First-principles data

At the r²SCAN+rVV10 level, the reaction C2H5O* + H2 → EtOH + H* at a full inhibitor layer of ethanol (bound by EtOH + OH* → C2H5O* + H2O; 5.6 per nm²) on Cu2O(100) with a bridging OH density of 5.6 nm⁻², as a model of the native oxide on Cu (1.43 nm² supercell) (remark: this method missed its lab check on layers' densities and losses) shows an activation barrier (from the adsorbed state) of 1.10 eV, a transition-state energy (relative to the separated reactants) of 1.06 eV and a reaction energy (from the separated reactants to the separated products) of 0.32 eV.
According to HISS, a substitutional Hg atom in cubic carbon [Fd-3m, #227] (total spin moment of 2 μB in the 0 charge state and 1 μB in the -1 charge state) (remark: the spin is unsure; this method missed its lab check) has a transition level above valence band (0/-1) of 3.09 eV and a transition level below conduction band (0/-1) of 2.93 eV.
According to detailed balance with unit sticking on rev-vdW-DF2, adsorbed cyclo[C(CH2CH3)(SiI3)CHCHCHCH] on the Si-terminated IrSi(011) surface (axes b < a < c) (remark: this method missed its lab check on binding energies) has a log10 of the desorption rate constant in s⁻¹ (200 °C) of 0.8, a log10 of the desorption rate constant in s⁻¹ (300 °C) of 4.2 and a log10 of the desorption rate constant in s⁻¹ (400 °C) of 6.6.
At the LAK on r²SCAN geometries level, an O atom (bonded to 1 In and 2 Ga; 2.70 Å from the defect) at an O vacancy (charge 0; the missing O was bonded to 2 In and 1 Ga; nearest metals Ga at 1.8 Å, In at 1.8 Å, In at 2.7 Å, Ga at 2.9 Å and Zn at 3.3 Å) in low-density amorphous structure of InGaZnO4 at 5.53 grams per cubic centimetre (remark: such values missed their lab check; a learned potential made the glass) shows a quadrupole coupling C_Q of ¹⁷O of 4.83 MHz.
According to transition-state theory on rev-vdW-DF2//r²SCAN+rVV10, the reaction [C2H5S2]* + MoO2Cl2 → Cl* + [C2H5S2]MoO2Cl at a full inhibitor layer of 1,2-ethanedithiol (bound by ethanedithiol + OH* → C2H5S2* + H2O; 2.7 per nm²), less one molecule per cell, on a-Al2O3 with a surface OH coverage of 7.2 per nm² (surface cell area 1.11 nm², p = 10 Pa) (remark: not checked against measurements; one patch of a glass that a learned potential made; the slab has a lower form; with estimated vibrations) has a Arrhenius activation energy of the reaction from the adsorbed state (400 °C) of 0.84 eV, a log10 of the rate constant of the reaction from the adsorbed state in s⁻¹ (400 °C) of 7.0, a log10 of the reverse rate constant in s⁻¹ (400 °C) of 8.4 and a log10 of the reaction probability per collision (400 °C) of -1.9.
At the LAK on r²SCAN geometries level, a Ga atom (bonded to 4 O; 2.47 Å from the defect) at an O vacancy holding two H (charge +2; as one H on metal and a hydroxyl; the missing O was bonded to 2 Ga and 1 Zn; nearest metals Ga at 1.7 Å, Zn at 1.9 Å, Ga at 2.5 Å, Ga at 3.1 Å and In at 3.5 Å) in a-InGaZnO (In:Ga:Zn = 1:3:2) (remark: such values missed their lab check; a learned potential made the glass) shows a quadrupole coupling C_Q of ⁷¹Ga of 24.4 MHz.
At the B2GP-PLYP-D3(BJ)//ωB97X-D3(BJ) level, gaseous RhF2(OH)⁻ (doublet, anion of: difluoro(hydroxo)rhodium) shows an electronic energy of the quartet relative to the doublet of 0.31 eV.
According to r²SCAN on HSE06 geometries, a N monovacancy in gallium nitride (charge +2, spin 1/2, about C3v symmetry, nucleus: Ga with 4 N at 1.93 to 1.98 Å, 3.05 Å from the atom with the most spin, mean of 6 alike) (remark: this charge is never the stable one; rough, as it's sensitive to the k-mesh; the isotropic part lacks core polarization; in a test radical the isotropic part was over 25% off the all-electron value) has an isotropic ⁶⁹Ga hyperfine coupling a of 22.9 MHz and an axial ⁶⁹Ga hyperfine coupling b (A∥ = a + 2b) of 1.55 MHz.
According to RPBE//rev-vdW-DF2, the reaction Rh(cod)(Cp)* + O* → Rh(cyclo[CH2CH2CHCHCH2CHCHCH])(Cp)* + OH* on Rh(111) (cod: 1,5-cyclooctadiene) (remark: DFT didn't follow the whole path) has an activation barrier from the separately adsorbed reactants of 1.73 eV.
According to RPBE ΔSCF on r²SCAN+rVV10 geometries, a C atom (bonded to 3 H and Ga; one of 3 alike) of gaseous trimethylgallium (GaMe3) (molecule in vacuo) (remark: its lab check passed, but lacked some of these elements) has a core-level C 1s binding energy (from the vacuum level, calibrated to one measured line) of 289.56 eV and a core-level C 1s binding-energy shift (relative to C bonded to 4 H in gaseous CH4) of -1.28 eV.
According to RPBE on rescaled PBEsol geometries, a (331)-oriented surface of cubic iridium [Fm-3m, #225] (miscut from (111), without reconstruction) (remark: not checked against measurements) has a surface energy of 2.5 J/m².
At the r²SCAN+rVV10//rev-vdW-DF2 level, acac adsorbed on Ru(0001) (acac: acetylacetonate) (remark: the same calculation in rev-vdW-DF2 missed its lab check) shows a formation energy (against CH4(g), H2O(g) and H2(g)) of 3.91 eV.